compound & symmetry & system & theory & remark & result \\
\hline
cubic boron nitride & - & Ni substituting for B (Ni$_\text{B}$), net spin 2 μB at charge -1 and 1 μB at charge -2 & r²SCAN & such barriers missed their lab check, and real ones can be far lower & classical barrier for electron capture at charge state -1 (configuration-coordinate diagram) 0.01 eV; non-radiative electron-capture barrier by Marcus theory, starting from charge state -1 0.01 eV \\
the aqueous cleavage of the Zn-Te bond of Zn(OH)(H2O)2-TeH (a cluster model of ZnTe) by acid hydrolysis with H3O⁺ & - & 3 further explicit waters, etchant at 1 mol/L, hydrolysis & ωB97M-V/C-PCM//B3LYP-D4 & this method missed its lab check; the change with temperature is unreliable; the metal has fewer neighbors than in many solids, so may react far more easily than its film; the metal may hold too few waters; ωB97M-V's barriers on metals are below measured ones & common logarithm of the transition-state theory (TST) rate per bond per second in 1 molar etchant at 80 °C 6.4; common logarithm of the transition-state theory (TST) rate per bond per second in 1 molar etchant at 160 °C 7.7 \\
α-cristobalite SiO2(101) with 4.9 single silanols per nm² & - & band of the antisymmetric N-C stretch of CH3 bonded to N (mixed with the rock of CH3 bonded to N; the lower in wavenumber of 2 such; one mode per cell) at the reacting site after the step O-Mo(NMe2)3* → O-MoH(NMe2)2* + MeN=CH2 (earlier: Mo(NMe2)4 binds at O-H and loses NMe2 as HNMe2), 1.6 nm² cell & r²SCAN+rVV10 & the product may have lower forms & mean internuclear distance r of the bonds taking part in the stretch 1.461 Å; k$_∥$ (Cartesian, interatomic, along the bond) 17.7 eV/Å²; relative weight of the specified vibration in the band 45 % \\
the gas-phase dissociative ionization e⁻ + Zr(NHMe)(NMe2)3 → Zr(NMe2)3 + NHMe⁺ (rearranged) + 2 e⁻ & - & - & PBE0-D3(BJ)//ωB97X-D3(BJ) & not checked against measurements & thermochemical threshold at 0 K 9.93 eV \\
reconstructed clean β-Si$_3$N$_4$(0001) & - & one impact of a neutral 35 eV Ar atom, incident along the normal, aimed at a point 0.1 Å from the middle of the widest gap between the top atoms, on a line that passes 0.24 Å from N 1.7 Å below the top and 1.54 Å from Si 1.9 Å below the top, slab at 0 K, at the moment of the greatest force on the projectile & r²SCAN molecular dynamics & one trajectory, not a mean & projectile force F$_{proj}$ 28.5 eV/Å; r$_{NN}$(projectile–N) 1.62 Å; depth of the incident particle beneath the highest host atom (negative when above) 0.39 Å; projectile KE 17.76 eV \\
B-diniobium pentoxide & - & Ga substituting for Nb (Ga$_\text{Nb}$), in the growth that favours it most, with chemical potentials relative to the elements of -3.64 eV for Ga and -7.36 eV for Nb & r²SCAN with HSE06 band edges & not checked against measurements & defect formation energy of the 0 charge state for E$_F$ at the valence band edge 3.58 eV \\
rutile tin(IV) oxide & - & N–Ga defect pair (N$_\text{O}$–Ga$_\text{Sn}$), charge +4, C1 symmetry, local vibrational mode: the 2nd highest of 4 found about its light atoms, an asymmetric O-N-O stretch & PBEsol at r²SCAN's lattice & its lab check passed, but had no case like this & harmonic frequency ω 1159 cm^-1 \\
hydroxylated monoclinic HfO2(001), with 7.6 bridging OH per nm², then modified (OH replaced by Cl: 1.9 per nm²) & - & recoil ejection of HfCl from the surface, kick along the outward normal to the group HfCl as a whole, which has 5 Hf-O bonds to the surface and whose Hf lies 2.25 Å below the highest atom, 1.06 nm² cell at 0 K & PBEsol on r²SCAN geometries & not checked against measurements & energy to remove a neutral HfCl fragment to infinity without any relaxation 20.48 eV \\
non-crystalline In-Zn oxide of metal composition In:Zn = 1:3 & - & O atom (bonded to 2 In and 2 Zn; 2.79 Å from the defect) at interstitial H (charge -1; as a hydroxyl; nearest metals Zn at 2.4 Å, Zn at 2.7 Å, Zn at 2.7 Å, In at 2.8 Å and In at 2.9 Å) & HSE06 on r²SCAN geometries & such values missed their lab check; a learned potential made the glass; it may ionize in a larger cell; metals trap two of the electrons, and in HSE06 such forms are almost never as stable as charge +1; includes a lasting rearrangement of the glass; the sign means little, as η is near 1 & ¹⁷O quadrupolar coupling constant C_Q 2.21 MHz \\
protonolysis reaction AlH(CH$_3$)$_2$(g) + H$_2$O$_2$(g) → AlH(CH$_3$)(OOH)(g) + CH$_4$(g) & - & - & ωB97X-D3(BJ) & - & 298 K reaction entropy at 1 bar -37.7 J/(mol K); ΔZPE of reaction 3.5 kJ mol⁻¹ \\
the aqueous cleavage of the Si-N bond of Si(NH2)(OH)2-NH2 (a cluster model of silicon nitride) by H3PO4 with H3O⁺ & - & 3 further explicit waters, etchant at 1 mol/L, its parts already together, associative path & r²SCAN-D4/SMD//B3LYP-D4 & this method missed its lab check & free energy of the pre-reaction complex with respect to the isolated reactants at 25 °C -25.5 kJ mol⁻¹; relative Gibbs energy of TS1 (Si-O formation, 25 °C, separated reactants taken as zero) -20.1 kJ mol⁻¹; Gibbs free energy of the intermediate (adduct) relative to the separated reactants at 25 °C -86.6 kJ mol⁻¹; ΔG(separated reactants → TS2) for Si–N bond cleavage with transfer of hydrogen at 25 °C -53.1 kJ mol⁻¹; G(product complex) − G(separated reactants) at 25 °C -136.2 kJ mol⁻¹ \\
non-crystalline Ga-Zn oxide of metal composition Ga:Zn = 2:1 & - & O atom (bonded to 2 Ga and 1 Zn; 3.14 Å from the defect) at an O vacancy (charge 0; the missing O was bonded to 3 Ga; nearest metals Ga at 1.5 Å, Ga at 1.9 Å, Ga at 2.2 Å, Ga at 3.1 Å and Zn at 3.4 Å) & r²SCAN & such values missed their lab check; a learned potential made the glass; includes a lasting rearrangement of the glass & ¹⁷O quadrupolar coupling constant C_Q 4.13 MHz; electric field gradient asymmetry parameter 0.19 \\
NbN & Fm-3m & under a constant hydrostatic pressure of 4 GPa, in tension along [100], other stresses relaxed, stress and strain counted from the hydrostatic state & r²SCAN & in r2SCAN the structure is unstable, or nearly so, even before it's strained & shortest interatomic distance d(Nb–N) at the highest stress for pairs that were neighbours before straining 2.15 Å; d$_{max}$(Nb–N) at peak stress over pairs that are neighbors at zero strain 2.47 Å \\
In-vacancy defect near the interface of pseudomorphically strained In$_{0.5}$Ga$_{0.5}$As on InP(001) & - & 5.1 Å into the In0.5Ga0.5As from interface 1, at a site bonded to 4 As, Fermi level at the VBM of In0.5Ga0.5As, against tetragonal In & r²SCAN & one site in one model; the defect moves or rebonds away from this site; not converged with the cell's size; not checked against measurements & formation energy (q = +1) 3.07 eV \\
OH-terminated amorphous Al$_2$O$_3$ (7.2 OH nm⁻²) & - & surface O atom (bonded to 2 Al, and to Zn of the adsorbate; 2.2 Å below the adsorbate-free surface's top heavy atom) beside the adsorbed product of the step O-H* + ZnEt2 → O-ZnEt* + C2H6, coverage 0.90 per nm² & r²SCAN on r²SCAN+rVV10 geometries & one small patch, and a learned potential made the glass; the surface is metastable, as it has a lower form; the product may have lower forms & ground-state Bader charge of O -1.56 e; atoms-in-molecules (AIM) charge on O with the core vacancy present and its charge counted -0.91 e \\
molybdenum monocarbide & No. 187 & vacancy-mediated Ni diffusion, on C's site, paired with a vacancy of C & r²SCAN & not checked against measurements & vacancy–solute binding energy, positive for attraction 0.25 eV \\